Calculated properties

Within G0W0@ωB97X-D3(BJ)//ωB97X-D3(BJ), gaseous TiCl2(NEtMe) (name: dichloro(ethylmethylamido)titanium) (remark: not checked against measurements) is found to have a binding energy of occupied level 7, counted from the highest, with levels of like energy grouped of 12.9 eV, a binding energy of occupied level 8, counted from the highest, with levels of like energy grouped of 12.9 eV, a binding energy of occupied level 9, counted from the highest, with levels of like energy grouped of 13.1 eV, a binding energy of occupied level 10, counted from the highest, with levels of like energy grouped of 13.6 eV, a binding energy of occupied level 11, counted from the highest, with levels of like energy grouped of 14.4 eV and a binding energy of occupied level 12, counted from the highest, with levels of like energy grouped of 14.6 eV. A Ga atom (bonded to 5 O; 3.43 Å from the defect) at interstitial H (charge +1; as a hydroxyl; nearest metals Zn at 2.5 Å, Zn at 2.5 Å, Zn at 2.5 Å, Zn at 2.8 Å and Zn at 2.8 Å) in amorphous Ga-Zn-O with Ga:Zn = 1:2 was studied in HSE06 on r2SCAN geometries (remark: such values missed their lab check; a learned potential made the glass), where its ⁷¹Ga quadrupolar coupling constant C_Q equals 16.6 MHz. Within optB86b-vdW on r2SCAN geometries, migration of the Cr interstitial in tungsten nitride (W2N) in I4_1/amd, no. 141 (remark: not checked against measurements; the host's order may not be its lowest) is found to have a barrier to long-range 3D migration of 0.87 eV and a dissolution energy of Cr at the rate-limiting saddle point (reference: bulk chromium) of 5.96 eV. Within PBEsol, a freestanding 4-nm-thick (111)-oriented thin film of Co in Fm-3m, no. 225 (20-layer slab at 300 K, current in the [10-1] direction, from site projections within atomic spheres) (remark: a lower magnetic state may have been missed) is found to have a fraction of the ballistic conductance carried by layer 1 from the top of 4.7 %, a fraction of the ballistic conductance carried by layer 2 from the top of 4.1 %, a fraction of the ballistic conductance carried by layer 3 from the top of 5.3 %, a fraction of the ballistic conductance carried by layer 4 from the top of 4.9 %, a fraction of the ballistic conductance carried by layer 5 from the top of 5.3 % and a fraction of the ballistic conductance carried by layer 6 from the top of 5.0 %. Within LAK on r2SCAN geometries, a Ga atom (bonded to 4 O; 3.29 Å from the defect) at an O vacancy holding two H (charge 0; as two H on metals; the missing O was bonded to 2 Ga and 1 Zn; nearest metals Ga at 1.7 Å, Ga at 2.9 Å, Ga at 3.1 Å, Zn at 3.6 Å and Ga at 3.7 Å) in amorphous Ga-Zn-O with Ga:Zn = 1:1 (remark: such values missed their lab check; a learned potential made the glass; includes a lasting rearrangement of the glass) is found to have a ⁷¹Ga quadrupolar coupling constant C_Q of 13.2 MHz. Within LDA on PBEsol geometries, amorphous Ta45N30O25 (a-Ta45N30O25) (quenched from the melt) (remark: a learned potential made the glass) is found to have a density of states at the Fermi level of 0.28 states/(eV atom). Within LAK on r2SCAN geometries, an O atom (bonded to 4 Zn; 2.52 Å from the defect) at an O vacancy (charge 0; the missing O was bonded to 1 Ga and 2 Zn; nearest metals Zn at 1.3 Å, Ga at 1.6 Å, Ga at 2.8 Å, Zn at 2.9 Å and Zn at 3.4 Å) in amorphous In-Ga-Zn-O (In:Ga:Zn = 1:3:6) (remark: such values missed their lab check; a learned potential made the glass) is found to have a ¹⁷O quadrupole coupling constant (C_Q) of 2.06 MHz. Within HSE06 on r2SCAN+rVV10 geometries, layered hexagonal (held flat) AlN with Mg on 8.33% of the cation sites and Zr on 8.33% of the cation sites (clamped to the wurtzite phase's (0001) plane at -3% biaxial strain, one quasi-random Al40Mg4Zr4N48 cell) (remark: not checked against measurements) is found to have an energy relative to the wurtzite film of 547.5 meV per formula unit.